Calculated properties

PBEsol predicts that vacancy-compensated La-doped Pca2₁ ZrO₂, La on 6.25% of cation sites and vacancies on 1.56% of O sites ((001) layer under equibiaxial strain of +1%, one Zr₃₀La₂O₆₃ special quasi-random cell, domain-wall-free polarization reversal through the tetragonal phase) (remark: not checked against measurements; the tetragonal structure is distorted) has a switching barrier of 39.6 meV per formula unit, an energy of the reversed state relative to the start, with the dopants left in place of 32.7 meV per formula unit and a spontaneous polarization (half the charge switched along c) of 43.1 μC/cm².

r²SCAN+rVV10 predicts that wurtzite GaN co-doped with Zn (37.5% of cation sites) and W (12.5% of cation sites) (no applied stress, one quasirandom Ga₂₄Zn₁₈W₆N₄₈ supercell, single-domain homogeneous reversal by way of the h-BN-type structure) (remark: not checked against measurements; a structure has almost no gap, so the k-mesh may be too coarse; an electronic state is unsure) has a switching barrier of 214.3 meV per formula unit and an energy of the reversed state relative to the start, with the dopants left in place of 9.1 meV per formula unit.

PBEsol predicts that B4 Zn₀.₆₇Mg₀.₃₃O with 4.17% Se occupancy of the anion site (no applied stress, one quasirandom Zn₃₂Mg₁₆O₄₆Se₂ supercell, single-domain homogeneous reversal by way of the h-BN-type structure) (remark: not checked against measurements) has a switching barrier of 84.8 meV per formula unit, an energy of the reversed state relative to the start, with the dopants left in place of 9.6 meV per formula unit and a spontaneous polarization (half the charge switched along c) of 79.8 μC/cm².

PBEsol gives wurtzite GaN co-doped with Mg (12.5% of cation sites) and Sn (12.5% of cation sites) (stress-free, single Ga₃₆Mg₆Sn₆N₄₈ special quasirandom structure, lowest-barrier path found without constraints for polarization reversal in 48 formula units) (remark: not checked against measurements) a switching barrier of 93.7 meV per formula unit.

HSE06 on r²SCAN+rVV10 geometries predicts that wurtzite AlN co-doped with Ca (16.7% of cation sites) and Si (16.7% of cation sites) ((0001) film, -2% biaxial strain, one Al₃₂Ca₈Si₈N₄₈ SQS, lowest-barrier unconstrained switching path found, 48 f.u.) (remark: not checked against measurements) has a switching barrier of 64.2 meV per formula unit.

PBEsol gives ferroelectric Pca21-phase HfO₂ with uncompensated V_O (3.12% of O sites) ((111) film at 0% biaxial strain, Hf32O62 cell, lowest unconstrained path found for polarization reversal in 32 formula units) (remark: not checked against measurements; a path that begins at a vacancy wasn't tried) a switching barrier of 49.7 meV per formula unit.

r²SCAN+rVV10 predicts that wurtzite Al₀.₇₅Sc₀.₂₅N co-doped with Zn (8.33% of cation sites) and Hf (8.33% of cation sites) (no applied stress, one quasirandom Al₂₈Sc₁₂Hf₄Zn₄N₄₈ supercell, single-domain homogeneous reversal by way of the h-BN-type structure) (remark: not checked against measurements) has a switching barrier of 77.8 meV per formula unit, an energy of the reversed state relative to the start, with the dopants left in place of 5.7 meV per formula unit and a spontaneous polarization (half the charge switched along c) of 108.5 μC/cm².

LDA predicts that vacancy-compensated Ca-doped Pca2₁ Hf₀.₇₅Zr₀.₂₅O₂, Ca on 6.25% of cation sites and vacancies on 3.12% of O sites (unstressed, a single quasi-random Hf₂₃Zr₇Ca₂O₆₂ supercell, uniform P reversal in which polar and spacer layers trade places) (remark: not checked against measurements) has a switching barrier of 60.7 meV per formula unit, an energy of the reversed state relative to the start, with the dopants left in place of 49.3 meV per formula unit and a spontaneous polarization (half the charge switched along c) of 49.2 μC/cm².

LDA predicts that vacancy-compensated Sr-doped Pca2₁ HfO₂, Sr on 6.25% of cation sites and vacancies on 3.12% of O sites ((001)-oriented film at 0% epitaxial strain, biaxial, one Hf₃₀Sr₂O₆₂ special quasirandom structure, uniform switching in which polar layers become spacers and vice versa) (remark: not checked against measurements) has a switching barrier of 73.0 meV per formula unit, an energy of the reversed state relative to the start, with the dopants left in place of 57.6 meV per formula unit and a spontaneous polarization (half the charge switched along c) of 49.1 μC/cm².

r²SCAN+rVV10 gives polar orthorhombic (Pca21) Hf0.5Zr0.5O2 with Lu on 6.25% of the cation sites and compensating vacancies on 1.56% of the O sites ((111) film at -2% biaxial strain, one quasi-random Hf15Zr15Lu2O63 cell, lowest unconstrained path found for polarization reversal in 32 formula units) (remark: not checked against measurements) a switching barrier of 33.0 meV per formula unit.

HSE06 on r²SCAN+rVV10 geometries gives vacancy-compensated Sc-doped Pca2₁ HfO₂, Sc on 6.25% of cation sites and vacancies on 1.56% of O sites (biaxially strained (-2%) (001) film, single Hf₃₀Sc₂O₆₃ SQS, coherent polarization reversal, O-crossing path through Pbcm (cation planes traversed)) (remark: not checked against measurements) a switching barrier of 164.1 meV per formula unit.

r²SCAN+rVV10 gives polar orthorhombic (Pca21) ZrO2 with Ba on 6.25% of the cation sites and Ta on 12.5% of the cation sites (stress-free, one quasi-random Zr26Ta4Ba2O64 cell, uniform polarization reversal with the polar and spacer layers swapping roles) (remark: not checked against measurements) a switching barrier of 38.7 meV per formula unit, an energy of the reversed state relative to the start, with the dopants left in place of -6.6 meV per formula unit and a spontaneous polarization (half the charge switched along c) of 48.5 μC/cm².

HSE06 on r²SCAN+rVV10 geometries predicts that vacancy-compensated Mg-doped Pca2₁ Hf₀.₅Zr₀.₅O₂, Mg on 3.12% of cation sites and vacancies on 1.56% of O sites ((001)-oriented film at +1% epitaxial strain, biaxial, one Zr₁₆Hf₁₅MgO₆₃ special quasirandom structure, uniform switching in which polar layers become spacers and vice versa) (remark: not checked against measurements; may be too low, as this method's own top may lie elsewhere) has a switching barrier of 25.5 meV per formula unit.

r²SCAN+rVV10 gives polar orthorhombic (Pca21) ZrO2 with Er on 6.25% of the cation sites and compensating vacancies on 1.56% of the O sites ((111) film at 0% biaxial strain, one quasi-random Zr30Er2O63 cell, uniform polarization reversal through the tetragonal structure) (remark: not checked against measurements) a switching barrier of 31.8 meV per formula unit, an energy of the reversed state relative to the start, with the dopants left in place of 12.4 meV per formula unit, a spontaneous polarization (half the charge switched along c) of 48.3 μC/cm² and a spontaneous polarization (normal to the film) of 28.1 μC/cm².

r²SCAN+rVV10 gives orthorhombic Pca2_1 Hf₀.₅Zr₀.₅O₂:Sr (3.12% of cation sites) with compensating vacancies on 1.56% and additional uncompensated vacancies on 1.56% of the O sites (unstressed, a single quasi-random Zr₁₆Hf₁₅SrO₆₂ supercell, uniform P reversal in which polar and spacer layers trade places) (remark: not checked against measurements) a switching barrier of 52.3 meV per formula unit, an energy of the reversed state relative to the start, with the dopants left in place of 23.2 meV per formula unit and a spontaneous polarization (half the charge switched along c) of 47.8 μC/cm².

LDA gives polar orthorhombic (Pca21) ZrO2 with Ba on 6.25% of the cation sites and Nb on 12.5% of the cation sites (stress-free, one quasi-random Zr26Nb4Ba2O64 cell, uniform polarization reversal with the polar and spacer layers swapping roles) (remark: not checked against measurements) a switching barrier of 36.5 meV per formula unit, an energy of the reversed state relative to the start, with the dopants left in place of -0.9 meV per formula unit and a spontaneous polarization (half the charge switched along c) of 52.6 μC/cm².

PBEsol gives wurtzite-type Zn₀.₆₇Mg₀.₃₃O containing Al at 12.5% of cation sites and charge-balancing cation vacancies at 6.25% of cation sites (no applied stress, one quasirandom Zn₂₃Mg₁₆Al₆O₄₈ supercell, single-domain homogeneous reversal by way of the h-BN-type structure) (remark: not checked against measurements) a switching barrier of 26.4 meV per formula unit and an energy of the reversed state relative to the start, with the dopants left in place of -1.6 meV per formula unit.

r²SCAN+rVV10 predicts that vacancy-compensated In-doped Pca2₁ HfO₂, In on 6.25% of cation sites and vacancies on 1.56% of O sites ((111) layer under equibiaxial strain of +2%, one Hf₃₀In₂O₆₃ special quasi-random cell, domain-wall-free polarization reversal through the tetragonal phase) (remark: not checked against measurements; the tetragonal structure is distorted) has a switching barrier of 50.9 meV per formula unit, an energy of the reversed state relative to the start, with the dopants left in place of -6.8 meV per formula unit, a spontaneous polarization (half the charge switched along c) of 45.5 μC/cm² and a spontaneous polarization (normal to the film) of 25.9 μC/cm².

r2SCAN gives polar orthorhombic (Pca21) Hf₀.₅Zr₀.₅O₂ with C on 1.56% of the anion sites and compensating vacancies on 1.56% of the O sites (unstressed, a single quasi-random Hf₁₆Zr₁₆CO₆₂ supercell, uniform P reversal in which polar and spacer layers trade places) (remark: not checked against measurements) a switching barrier of 46.6 meV per formula unit, an energy of the reversed state relative to the start, with the dopants left in place of 16.8 meV per formula unit and a spontaneous polarization (half the charge switched along c) of 47.1 μC/cm².

r²SCAN+rVV10 predicts that polar Pca2₁ ZrO₂ with cation-site Gd and anion-site F fractions of 12.5% and 6.25% respectively (zero external stress, single Zr₂₈Gd₄O₆₀F₄ SQS cell, concerted ferroelectric switching by O migration across the cation layers via Pbcm) (remark: not checked against measurements) has a switching barrier of 122.9 meV per formula unit, an energy of the reversed state relative to the start, with the dopants left in place of 4.4 meV per formula unit and a spontaneous polarization (half the charge switched along c) of 63.1 μC/cm².

PBEsol predicts that vacancy-compensated In-doped Pca2₁ ZrO₂, In on 6.25% of cation sites and vacancies on 1.56% of O sites ((111)-oriented film at 0% epitaxial strain, biaxial, one Zr₃₀In₂O₆₃ special quasirandom structure, uniform switching in which polar layers become spacers and vice versa) (remark: not checked against measurements) has a switching barrier of 35.3 meV per formula unit, an energy of the reversed state relative to the start, with the dopants left in place of 10.7 meV per formula unit and a spontaneous polarization (half the charge switched along c) of 50.2 μC/cm².

r²SCAN+rVV10 predicts that La,V-codoped polar orthorhombic ZrO₂ (Pca2₁) with 9.38% La and 9.38% V on the cation sites (zero external stress, single Zr₂₆La₃V₃O₆₄ SQS cell, concerted ferroelectric switching by O migration across the cation layers via Pbcm) (remark: not checked against measurements; the polar phase is strongly distorted) has a switching barrier of 95.6 meV per formula unit, an energy of the reversed state relative to the start, with the dopants left in place of 19.0 meV per formula unit and a spontaneous polarization (half the charge switched along c) of 83.6 μC/cm².

r²SCAN+rVV10 predicts that ZrO₂, polar orthorhombic phase (Pca21) (-3% biaxially strained (011) film, homogeneous polarization reversal, O ions traversing the metal planes, Pbcm path) (remark: not checked against measurements) has a switching barrier of 113.0 meV per formula unit, a spontaneous polarization (half the charge switched along c) of 64.1 μC/cm² and a spontaneous polarization (normal to the film) of 46.7 μC/cm².

r2SCAN gives vacancy-compensated Gd-doped Pca2₁ HfO₂, Gd on 6.25% of cation sites and vacancies on 1.56% of O sites ((111) layer under equibiaxial strain of -3%, one Hf₃₀Gd₂O₆₃ special quasi-random cell, domain-wall-free polarization reversal through the tetragonal phase) (remark: not checked against measurements) a switching barrier of 43.9 meV per formula unit, an energy of the reversed state relative to the start, with the dopants left in place of 29.1 meV per formula unit and a spontaneous polarization (half the charge switched along c) of 50.6 μC/cm².

r²SCAN+rVV10 gives vacancy-compensated Er-doped Pca2₁ HfO₂, Er on 6.25% of cation sites and vacancies on 1.56% of O sites ((001)-oriented film at -2% epitaxial strain, biaxial, one Hf₃₀Er₂O₆₃ special quasirandom structure, uniform switching in which polar layers become spacers and vice versa) (remark: not checked against measurements) a switching barrier of 70.7 meV per formula unit, an energy of the reversed state relative to the start, with the dopants left in place of 21.2 meV per formula unit and a spontaneous polarization (half the charge switched along c) of 55.5 μC/cm².

LDA gives wurtzite AlN co-doped with In (4.17% of cation sites) and La (4.17% of cation sites) (stress-free, single Al₄₄In₂La₂N₄₈ special quasirandom structure, lowest-barrier path found without constraints for polarization reversal in 48 formula units) (remark: not checked against measurements) a switching barrier of 83.4 meV per formula unit.

r2SCAN gives vacancy-compensated Ca-doped Pca2₁ Hf₀.₂₅Zr₀.₇₅O₂, Ca on 3.12% of cation sites and vacancies on 1.56% of O sites (stress-free, single Zr₂₄Hf₇CaO₆₃ special quasirandom structure, lowest-barrier path found without constraints for polarization reversal in 32 formula units) (remark: not checked against measurements) a switching barrier of 33.9 meV per formula unit.

HSE06 on r²SCAN+rVV10 geometries gives wurtzite-type Zn₀.₆₇Mg₀.₃₃O containing Si at 2.08% of cation sites and charge-balancing cation vacancies at 2.08% of cation sites (no applied stress, one quasirandom Zn₃₀Mg₁₆SiO₄₈ supercell, single-domain homogeneous reversal by way of the h-BN-type structure) (remark: not checked against measurements) a switching barrier of 62.1 meV per formula unit.

r2SCAN predicts that wurtzite GaN co-doped with Sr (4.17% of cation sites) and Ge (4.17% of cation sites) (stress-free, single Ga₄₄Sr₂Ge₂N₄₈ special quasirandom structure, lowest-barrier path found without constraints for polarization reversal in 48 formula units) (remark: not checked against measurements) has a switching barrier of 102.9 meV per formula unit.

r²SCAN+rVV10 gives Ce-substituted Pca2₁ Hf₀.₅Zr₀.₅O₂, 12.5% of cation sites ((001)-oriented film at -2% epitaxial strain, biaxial, one Hf₁₄Zr₁₄Ce₄O₆₄ special quasirandom structure, uniform switching in which polar layers become spacers and vice versa) (remark: not checked against measurements) a switching barrier of 40.0 meV per formula unit, an energy of the reversed state relative to the start, with the dopants left in place of 6.9 meV per formula unit and a spontaneous polarization (half the charge switched along c) of 53.5 μC/cm².

r²SCAN+rVV10 predicts that wurtzite GaN with Be on 4.17% of the cation sites and Si on 4.17% of the cation sites (stress-free, one quasi-random Ga44Be2Si2N48 cell, uniform polarization reversal through the layered hexagonal structure) (remark: not checked against measurements) has a switching barrier of 484.6 meV per formula unit, an energy of the reversed state relative to the start, with the dopants left in place of -1.3 meV per formula unit and a spontaneous polarization (half the charge switched along c) of 136.1 μC/cm².